When tetragonal zirconium(IV) oxide [#137] is calculated with PBE, the lattice constant a is 3.623 Å and the unit-cell parameter c is 5.280 Å. Experiment gives it a = 5.11 Å (tetragonal, face-centred fluorite-type cell).
We ran PBE on Ge<sub>B</sub> in monoclinic Na<sub>3</sub>BN<sub>2</sub> [#14] (site fraction 1/4) and found that its lattice constant a is 5.888 Å, its unit-cell parameter b is 8.256 Å, its unit-cell parameter c is 8.123 Å, its average distance from the dopant site to its 2 nearest neighbors is 1.772 Å and its relative change in mean atomic volume is 7.264 %.
We ran PBE on P<sub>B</sub> in α-tungsten monoboride [#141] (doped with 12.5% phosphorus) and found that its lattice constant a is 3.203 Å, its unit-cell parameter c is 17.05 Å, its average distance from the dopant site to its 2 nearest neighbors is 2.113 Å and its relative change in mean atomic volume is 4.123 %.
When Ta<sub>Ti</sub> in tetragonal Ti<sub>2</sub>CuZnSi<sub>4</sub> [#115] (doped with 25% tantalum) is calculated with PBEsol, the lattice constant a is 3.573 Å, the unit-cell parameter c is 8.574 Å, the average distance from the dopant site to its 12 nearest neighbors is 2.752 Å and the relative change in mean atomic volume is 0.796 %.